Computed values

Compound  Space group  Case  Method  Remark  Result
wolframite-type GaTaO4  P2/c, no. 13  -  PBEsol  -  shear modulus (VRH average) 89.15 GPa; Young's modulus (Voigt–Reuss–Hill average) 234.6 GPa; ν_VRH 0.316; polycrystalline longitudinal sound velocity 6.350 km/s; polycrystalline transverse sound velocity 3.295 km/s
Zn2GeSiAs4  I-42m, no. 121  -  MACE-MPA-0 (machine-learned potential)  -  shear modulus (VRH average) 27.40 GPa; Young's modulus (Voigt–Reuss–Hill average) 71.92 GPa; elastic tensor component C11 82.87 GPa; elastic tensor component C12 49.03 GPa; elastic tensor component C13 53.10 GPa; elastic tensor component C33 103.5 GPa
Ag2Te3  Fdd2, no. 43  -  MACE-MPA-0 (machine-learned potential)  -  shear modulus (VRH average) 6.15 GPa; Young's modulus (Voigt–Reuss–Hill average) 16.98 GPa; ν_VRH 0.380; polycrystalline longitudinal sound velocity 2.260 km/s; polycrystalline transverse sound velocity 0.995 km/s; Debye temperature from elastic constants 105.3 K
InAl5As4Sb2  P3m1, no. 156  -  SOGGA  -  shear modulus (VRH average) 27.59 GPa; Young's modulus (Voigt–Reuss–Hill average) 72.06 GPa; elastic tensor component C11 99.05 GPa; elastic tensor component C12 46.02 GPa; elastic tensor component C13 36.05 GPa; elastic tensor component C33 123.7 GPa
MoIr2Co  Amm2, no. 38  -  MACE-MPA-0 (machine-learned potential)  -  shear modulus (VRH average) 171.9 GPa; Young's modulus (Voigt–Reuss–Hill average) 437.6 GPa; ν_VRH 0.273; polycrystalline longitudinal sound velocity 5.805 km/s; polycrystalline transverse sound velocity 3.245 km/s; Debye temperature from elastic constants 449.3 K
MgCd5S4Te2  P3m1, no. 156  -  MACE-MPA-0 (machine-learned potential)  -  shear modulus (VRH average) 13.64 GPa; Young's modulus (Voigt–Reuss–Hill average) 36.90 GPa; elastic tensor component C11 59.14 GPa; elastic tensor component C12 34.41 GPa; elastic tensor component C13 28.63 GPa; elastic tensor component C33 74.69 GPa
CuSiO3  R3c, no. 161  -  MACE-MPA-0 (machine-learned potential)  -  shear modulus (VRH average) 100.2 GPa; Young's modulus (Voigt–Reuss–Hill average) 262.3 GPa; elastic tensor component C11 428.0 GPa; elastic tensor component C12 199.4 GPa; elastic tensor component C13 118.0 GPa; elastic tensor component C33 358.8 GPa
Ge2Sn2SeTe3  C2/m, no. 12  -  MACE-MPA-0 (machine-learned potential)  -  shear modulus (VRH average) 22.43 GPa; Young's modulus (Voigt–Reuss–Hill average) 56.82 GPa; ν_VRH 0.266; polycrystalline longitudinal sound velocity 3.393 km/s; polycrystalline transverse sound velocity 1.915 km/s; Debye temperature from elastic constants 207.2 K
TiPdSi  Pnma, no. 62  -  PBEsol  -  shear modulus (VRH average) 95.05 GPa; Young's modulus (Voigt–Reuss–Hill average) 242.9 GPa; ν_VRH 0.278; polycrystalline longitudinal sound velocity 6.649 km/s; polycrystalline transverse sound velocity 3.688 km/s; Debye temperature from elastic constants 502.2 K
Au7Cu  I4/mmm, no. 139  -  r²SCAN  -  shear modulus (VRH average) 20.95 GPa; Young's modulus (Voigt–Reuss–Hill average) 60.12 GPa; elastic tensor component C11 169.7 GPa; elastic tensor component C12 148.1 GPa; elastic tensor component C13 143.3 GPa; elastic tensor component C33 170.0 GPa
Pb3Sn2ZnS6  C2/m  -  r²SCAN  -  shear modulus (VRH average) 17.28 GPa; Young's modulus (Voigt–Reuss–Hill average) 44.70 GPa; ν_VRH 0.294; polycrystalline longitudinal sound velocity 3.076 km/s; polycrystalline transverse sound velocity 1.663 km/s
MoZn4Cd2  I4/mmm, no. 139  -  PBEsol  -  shear modulus (VRH average) 47.17 GPa; Young's modulus (Voigt–Reuss–Hill average) 122.2 GPa; elastic tensor component C11 178.0 GPa; elastic tensor component C12 40.02 GPa; elastic tensor component C13 81.22 GPa; elastic tensor component C33 135.8 GPa
Mn6C  P-31m, no. 162  -  MACE-MPA-0 (machine-learned potential)  -  shear modulus (VRH average) 82.99 GPa; Young's modulus (Voigt–Reuss–Hill average) 213.0 GPa; elastic tensor component C11 287.9 GPa; elastic tensor component C12 103.2 GPa; elastic tensor component C13 98.38 GPa; elastic tensor component C33 296.5 GPa
SnPb2S3  P-3m1, no. 164  -  MACE-MPA-0 (machine-learned potential)  -  shear modulus (VRH average) 23.69 GPa; Young's modulus (Voigt–Reuss–Hill average) 61.53 GPa; elastic tensor component C11 81.87 GPa; elastic tensor component C12 30.91 GPa; elastic tensor component C13 41.22 GPa; elastic tensor component C33 67.79 GPa
In3Se2S  P3m1, no. 156  at 3 GPa  PET-OMat-S+D3(BJ) (machine-learned potential)  -  shear modulus (VRH average) 22.50 GPa; Young's modulus (Voigt–Reuss–Hill average) 58.34 GPa; elastic tensor component C11 82.43 GPa; elastic tensor component C12 36.26 GPa; elastic tensor component C13 29.35 GPa; elastic tensor component C33 76.53 GPa
La4Au3Cu  Pmm2, no. 25  -  PET-OMat-S (machine-learned potential)  -  shear modulus (VRH average) 11.63 GPa; Young's modulus (Voigt–Reuss–Hill average) 32.69 GPa; ν_VRH 0.406; polycrystalline longitudinal sound velocity 2.824 km/s; polycrystalline transverse sound velocity 1.125 km/s; Debye temperature from elastic constants 125.9 K
LiGaSnSe4  I-4, no. 82  -  MACE-MPA-0 (machine-learned potential)  -  shear modulus (VRH average) 13.54 GPa; Young's modulus (Voigt–Reuss–Hill average) 33.51 GPa; elastic tensor component C11 32.76 GPa; elastic tensor component C12 8.59 GPa; elastic tensor component C13 19.61 GPa; elastic tensor component C33 36.59 GPa
GdKSe2  R-3m  on the lattice of GdTlSe2  MACE-MPA-0 (machine-learned potential)  -  shear modulus (VRH average) 21.32 GPa; Young's modulus (Voigt–Reuss–Hill average) 52.62 GPa; elastic tensor component C11 73.27 GPa; elastic tensor component C12 17.76 GPa; elastic tensor component C13 17.16 GPa; elastic tensor component C33 50.76 GPa
Pb2Be2S3Se  R3m  -  MACE-MPA-0+D3(BJ) (machine-learned potential)  doubtful: it relaxed to a cell whose proportions differ from the given one's by over 8%  shear modulus (VRH average) 11.52 GPa; Young's modulus (Voigt–Reuss–Hill average) 31.05 GPa; elastic tensor component C11 83.53 GPa; elastic tensor component C12 42.75 GPa; elastic tensor component C13 10.77 GPa; elastic tensor component C33 42.07 GPa
ZrTaSi  I4/mmm  -  PET-OMAD-S (machine-learned potential)  -  shear modulus (VRH average) 53.63 GPa; Young's modulus (Voigt–Reuss–Hill average) 143.8 GPa; elastic tensor component C11 180.9 GPa; elastic tensor component C12 168.1 GPa; elastic tensor component C13 91.09 GPa; elastic tensor component C33 292.1 GPa
Ti6RuRh  I4/mmm, no. 139  -  PET-OMat-S (machine-learned potential)  -  shear modulus (VRH average) 61.77 GPa; Young's modulus (Voigt–Reuss–Hill average) 161.3 GPa; elastic tensor component C11 208.1 GPa; elastic tensor component C12 112.4 GPa; elastic tensor component C13 103.9 GPa; elastic tensor component C33 191.7 GPa
PtRu5Al6  Cmmm  -  MACE-MPA-0 (machine-learned potential)  -  shear modulus (VRH average) 126.6 GPa; Young's modulus (Voigt–Reuss–Hill average) 316.9 GPa; ν_VRH 0.252; polycrystalline longitudinal sound velocity 6.610 km/s; polycrystalline transverse sound velocity 3.806 km/s; Debye temperature from elastic constants 526.4 K
Mg2HfZrRh2Ga2  Fmm2, no. 42  -  PET-MAD-S 1.6 (machine-learned potential)  -  shear modulus (VRH average) 45.00 GPa; Young's modulus (Voigt–Reuss–Hill average) 116.5 GPa; highest phonon frequency at q = 0 for the cell used in the calculation 303.0 1/cm; total energy with respect to the P-4m2 configuration with 100% unlike-atom pairs 16.10 meV/atom; ν_VRH 0.294; polycrystalline longitudinal sound velocity 4.404 km/s
NbMo6  Fmmm  -  PET-OMAD-S (machine-learned potential)  -  shear modulus (VRH average) 85.28 GPa; Young's modulus (Voigt–Reuss–Hill average) 229.0 GPa; ν_VRH 0.342; polycrystalline longitudinal sound velocity 5.917 km/s; polycrystalline transverse sound velocity 2.897 km/s; Debye temperature from elastic constants 387.6 K